Calculated properties

DFT-PBEsol predicts that orthorhombic Cu₃PBi [Pmm2] has a density of electronic states g(E) within roughly 0.2 eV on either side of the Fermi level of 0.368 states/eV per atom.
DFT-PBEsol gives MgZnO2 [Pmn21] (-0.5% biaxial strain in the (001) plane) a volume of 12.3 Å³ per atom.